With ωB97M-V//r2SCAN+rVV10, we obtain for the reaction NH3(g) → NH2* + H* (dissociative adsorption; NH2 goes to the B atom and H to the N atom) at two bonded surface atoms (bare B and bare N) on clean GaN(10-10) (1.32 nm² cell) (remark: not checked against measurements; the adsorbed state is at another site) an energy of adsorption before reaction, with negative values for bound states of -1.71 eV. With r2SCAN+rVV10, we obtain for the etch step H2O2(g) → H2O (near the surface, with no covalent bond to it) + O (on a further C and a further H), with the surface's C-H parted (the first reaction of H2O2 near the C-C dimer bond of (*C)2(*CH)CH) on diamond(100)-(2×1), with one H on each dimer atom (1.01 nm² cell) (remark: not checked against measurements) an energy of adsorption before the reaction step (negative if bound) of -0.20 eV and a reaction energy relative to the separated reactants of -3.16 eV. Calculations on the ligand transfer F* + BI3 → I* + BFI2, which hands I to a top Si atom (originally bonded to 3 O and 1 F) on α-cristobalite SiO2(101) with 4.9 F per nm² (1.63 nm² cell) with RPBE//r2SCAN+rVV10 (remark: not checked against measurements) yield an energy of adsorption before the reaction step (negative if bound) of 0.28 eV, a reaction energy from the separated reactants to the separated products of 0.05 eV, a final-state energy before desorption, relative to the separated reactants of 0.30 eV and an energy change on desorption of the gaseous product of -0.24 eV. With rev-vdW-DF2//r2SCAN+rVV10, we obtain for the etch step SOCl2(g) → 2 Cl (each on 1 In) + SO (on 1 In and 1 P) (SOCl2 breaking its S-Cl bond) on bare InP(110) (1.47 nm² cell) (remark: not checked against measurements) an energy of adsorption before the reaction step (negative if bound) of -0.52 eV and a reaction energy relative to the separated reactants of -2.14 eV. Calculations on the etch step (*N)2(*NH)SiF + HF(g) → (*N)2SiF2···*NH2 (HF adding across the Si-N back bond (to *NH)) on amorphous Si3N4 with 4.3 F and 4.3 NH per nm² (at the Si that starts bonded to F at 1.59, N at 1.69, N at 1.80 and N at 1.84 Å, 1.16 nm² cell) with rev-vdW-DF2//r2SCAN+rVV10 (remark: not checked against measurements; one patch of a glass that a learned potential made; one site of one small amorphous model; the surface is metastable, as it has a lower form) yield an energy change on adsorption of the intact reactant (negative if bound) of -0.47 eV. Calculations on the reaction Si-H* + CoCp(CO)2 → Si-Co(CO)2* + CpH (ligand exchange on a hydrogen-ended surface) on Si(100)-(2×1), with one H on each dimer atom (1.18 nm² cell) with r2SCAN+rVV10 (remark: not checked against measurements) yield an energy of adsorption before reaction, with negative values for bound states of -0.42 eV, a reaction energy from separated reactants to separated products of 0.35 eV, a product-complex energy relative to the separated reactants (products adsorbed, not yet desorbed) of -0.71 eV and a ΔE_des of the gaseous product of 1.07 eV. With RPBE//r2SCAN+rVV10, we obtain for the etch step Cl2(g) → Cl (on a further Si) + Cl (on the site's neighbour Si), with the surface's Si-Si parted, and Si-H formed (the first reaction of Cl2 near the Si-Si back bond of (*GeH)(*Si)2SiH) on Si0.5Ge0.5(100)-(2×1):H (one H per dimer atom) (near the site: one Si that starts bonded to Si at 2.35, Ge at 2.38, Ge at 2.40 and Ge at 2.41 Å, 1.22 nm² cell) (remark: not checked against measurements; one random arrangement of the alloy) an energy change on adsorption of the intact reactant (negative if bound) of 0.08 eV and a product energy relative to the separated reactants of -1.03 eV. With RPBE//r2SCAN+rVV10, we obtain for the reaction O-H* + TiCl4 → O-TiCl3* + HCl (first ligand exchange) on hydroxylated monoclinic HfO2(-111) surface bearing 2.3 terminal OH, 2.3 bridging OH and 2.3 H2O per nm² (cell area 1.31 nm²) (remark: not checked against measurements; includes a rearrangement of the surface; other bonds change too) an energy change on reactant adsorption (adsorbed minus separated) of 0.15 eV. With RPBE//r2SCAN+rVV10, we obtain for the ligand transfer F* + BI3 → I* + BFI2, which hands I to a top Zn atom (originally bonded to 4 F and 1 O) on fluorinated (10-10)-oriented wurtzite ZnO, fluorine areal density 11.9×10¹⁴ cm⁻² (1.34 nm² supercell) (remark: not checked against measurements; the surface is metastable, as it has a lower form) an energy of adsorption before the reaction step (negative if bound) of 0.23 eV, a final-state energy before desorption, relative to the separated reactants of 0.12 eV and a net reaction energy including product desorption, relative to the separated reactants, for the lowest-energy surface form found of -1.24 eV. Calculations on the ligand transfer F* + SiCl4 → Cl* + SiFCl3, which hands Cl to a top Sc atom (originally bonded to 6 F) on ScF3 (100) facet at its site of sixfold coordination (1.62 nm² supercell) with HSE06-D3(BJ)//r2SCAN+rVV10 (remark: not checked against measurements) yield an energy of adsorption before the reaction step (negative if bound) of -0.68 eV, a reaction energy from the separated reactants to the separated products of -0.39 eV, a final-state energy before desorption, relative to the separated reactants of -1.06 eV and an energy change on desorption of the gaseous product of 0.67 eV. With RPBE//r2SCAN+rVV10, we obtain for the reaction GeH4(g) + H* → GeH3* + H2(g) (exchange with a surface group; the molecule's H atom bonds to the surface group's H atom, and the rest of the molecule stays on the surface) at a surface N adatom on H-covered AlN(0001)-2×2 with N adatoms (1.00 nm² cell) (remark: not checked against measurements) an energy of adsorption before reaction, with negative values for bound states of 0.10 eV. With HSE06-D3(BJ)//r2SCAN+rVV10, we obtain for the etch step (*NH)2(*O)Si(OH) + H2O(g) → (*NH)(*O)Si(OH)2 + *NH2 (H2O breaking the Si-N back bond, with a neighbouring group of the surface as the proton's relay) on amorphous Si2N2O with NH2, OH and NH surface densities of 1.7, 3.4 and 3.4 nm⁻², respectively (Si site, starting coordination 2 O (1.62, 1.66 Å) + 2 N (1.70, 1.73 Å), rupture of the 1.73 Å bond, lateral cell area 1.18 nm²) (remark: not checked against measurements; one patch of a glass that a learned potential made; one site of one small amorphous model; the surface is metastable, as it has a lower form) an energy change on adsorption of the intact reactant (negative if bound) of -0.71 eV and an energy change on forming the product from the separated reactants at the most favourable site identified of -0.89 eV. With HSE06-D3(BJ)//r2SCAN+rVV10, we obtain for the reaction O-Ga(NMe2)2* + H2O → O-Ga(NMe2)(OH)* + HNMe2 (co-reactant's ligand exchange; following O-H* + Ga(NMe2)3 → O-Ga(NMe2)2* + HNMe2; the grafted Ga is bonded to one O and one OH of the surface) on hydroxyl-covered β-Ga2O3(010) surface bearing 5.8 terminal and 5.8 bridging OH groups nm⁻² (1.37 nm² supercell) (remark: not checked against measurements) an energy of adsorption before reaction, with negative values for bound states of -0.84 eV, an overall reaction energy at the best site found, separated reactants to separated products of -0.57 eV and a product-complex energy relative to the separated reactants (products adsorbed, not yet desorbed) of -0.75 eV. Calculations on the ligand transfer Cl* + CF3COOH → CF3COO* + HCl, which hands CF3COO to a top Mg atom (originally bonded to 5 Cl) on MgCl2(10-14) surface (1.56 nm² supercell) with r2SCAN+rVV10 (remark: not checked against measurements) yield an energy of adsorption before the reaction step (negative if bound) of -1.04 eV, a reaction energy from the separated reactants to the separated products of -0.10 eV, a final-state energy before desorption, relative to the separated reactants of -0.49 eV, an energy change on desorption of the gaseous product of 0.39 eV and a net reaction energy including product desorption, relative to the separated reactants, for the lowest-energy surface form found of -0.23 eV. Calculations on the reaction O-SiMe3* + [AlMe2(OiPr)]2 → O-Al2Me3(OiPr)2* + SiMe4 (inhibitor's displacement; following O-H* + SiMe3(NMe2) → O-SiMe3* + HNMe2; the grafted Si is bonded to one O of the surface) on hydroxyl-covered α-Al2O3(0001) surface bearing 15.3 bridging OH groups nm⁻² (1.37 nm² supercell) with RPBE//r2SCAN+rVV10 (remark: not checked against measurements) yield an energy of adsorption before reaction, with negative values for bound states of 0.49 eV, a reaction energy from separated reactants to separated products of 0.15 eV, an overall reaction energy at the best site found, separated reactants to separated products of -0.22 eV, a product-complex energy relative to the separated reactants (products adsorbed, not yet desorbed) of 0.66 eV and a ΔE_des of the gaseous product of -0.51 eV. With HSE06-D3(BJ)//r2SCAN+rVV10, we obtain for the reaction O-H* + Ti(C5Me5)(OMe)3 → O-Ti(OMe)3* + C5Me5H (first ligand exchange) on anatase TiO2(001) surface hydroxylated with 4.7 singly coordinated (terminal) OH per nm² (1.28 nm² supercell) (remark: not checked against measurements) an energy of adsorption before reaction, with negative values for bound states of -1.50 eV, a reaction energy from separated reactants to separated products of -0.81 eV, an overall reaction energy at the best site found, separated reactants to separated products of -1.39 eV, a product-complex energy relative to the separated reactants (products adsorbed, not yet desorbed) of -0.58 eV and a ΔE_des of the gaseous product of -0.23 eV.